Compound & Method & Remark & Result \\
\hline
MgO2H2(0001) deposited on 6H SiC(0001)B & r²SCAN+rVV10 & - & W_sep 1.18 J m⁻²; closest atomic contact across the interface 1.76 angstrom; interface dipole -4.48 eV \\
Pm-3n W(110) on Fd-3m Ge(110), fit 2 & r²SCAN+rVV10 & this method failed a lab check: work of separation & W_sep 3.92 J m⁻² \\